compound  space group  system  theory  result
ScTiPd₂  P4/mmm  -  PET-OMat-S (machine-learned potential)  B_0 121 GPa
LiSr₂AgO₄  P4/mmm  ε_[001] = +3%, uniaxial  r²SCAN+rVV10  strain energy 6.081 meV atom⁻¹; σ (uniaxial, tension positive) 4.697 GPa
Cs₃KAuI₂Cl  Pm  -  DFT-PBEsol  B_0 11 GPa
LiCuInAlTe₄  I-4  -  DFT-PBEsol  minimum optical phonon frequency ω_min at the Γ point (imaginary modes negative) 47.42 1/cm